First-principles data

Compound	Symmetry	Theory	Result
La6Mg5Ga	Cmmm	DFT-r2SCAN	resistivity times mean free path along worst axis 34.6 ×10⁻¹⁶ Ω m²
Tutton salt Rb₂Co(SO₄)₂·6H₂O	-	r2SCAN+U	quadrupole coupling size (Co) 108 MHz; highest NQR line (Co) 23.2 MHz; field gradient Vzz (S) -0.69 ×10²¹ V/m²; field gradient's asymmetry (S) 0.66; quadrupole coupling size (S) 1.16 MHz; highest NQR line (S) 0.620 MHz